First-principles data

Calculations on a nitrogen atom occupying an oxygen lattice site neighboring a titanium atom occupying a hafnium lattice site in monoclinic HfO2 with HSE06 (remark: the host may rearrange around N_O–Ti_Hf(+5)) yield a net spin moment (charge +5) of 0 μB.
With HSE06, we obtain for Au on Si's site next to interstitial C in diamond cubic Si (space group Fd-3m) (remark: Au_Si–C_i can rearrange into a lower defect) a net spin moment (charge -2) of 1 μB.
Calculations on Cl on O's site next to Cu on Zn's site in wurtzite ZnO (space group P63mc) with HSE06 yield a net spin moment (charge +1) of 1 μB and a net spin moment (charge 0) of 0 μB.
With HSE06, we obtain for phosphorus at a substitutional site neighboring tin at a substitutional site in cubic diamond (C) (remark: P_C–Sn_C(-1) may not be converged) a net spin moment (charge -1) of 0 μB.
Calculations on a magnesium atom occupying an aluminum lattice site neighboring an aluminum vacancy defect in θ-Al2O3 (space group C2/m, monoclinic) with HSE06 (remark: Mg_Al–v_Al can rearrange into a lower defect) yield a net spin moment (charge -2) of 2 μB.
With HSE06, we obtain for a nitrogen atom occupying an arsenic lattice site neighboring the hydrogen interstitial in zinc blende GaAs (space group F-43m, cubic) (remark: the host may rearrange around N_As–H_i(-1)) a net spin moment (charge -1) of 0 μB.
Calculations on a lithium atom occupying a gallium lattice site neighboring a titanium atom occupying a gallium lattice site in β-Ga2O3 with HSE06 (remark: another spin is within 0.1 eV) yield a net spin moment (charge +2) of 3 μB.
With HSE06, we obtain for a hafnium atom occupying an yttrium lattice site neighboring an yttrium vacancy defect in bixbyite Y2O3 (remark: the host may rearrange around Hf_Y–v_Y(+2)) a net spin moment (charge +2) of 2 μB.
With HSE06, we obtain for a fluorine atom occupying an oxygen lattice site neighboring a niobium atom occupying a zirconium lattice site in monoclinic ZrO2 a net spin moment (charge +2) of 0 μB, a net spin moment (charge +1) of 1 μB and a net spin moment (charge 0) of 2 μB.
Calculations on a calcium atom occupying a lanthanum lattice site neighboring a nitrogen atom occupying an oxygen lattice site in rhombohedral AlLaO3 (space group R-3c, rhombohedral) with HSE06 (remark: the host may rearrange around Ca_La–N_O(+1)) yield a net spin moment (charge +1) of 1 μB.
Calculations on a carbon-on-silicon antisite defect neighboring a phosphorus atom occupying a silicon lattice site in 3C-SiC (space group F-43m, cubic) with HSE06 yield a net spin moment (charge +1) of 0 μB.
With HSE06, we obtain for an yttrium atom occupying a hafnium lattice site neighboring an yttrium atom occupying a zirconium lattice site in ZrHfO4 (space group Pc, monoclinic) (an ordered alloy) (remark: the host may rearrange around Y_Hf–Y_Zr(+1)) a net spin moment (charge +1) of 1 μB.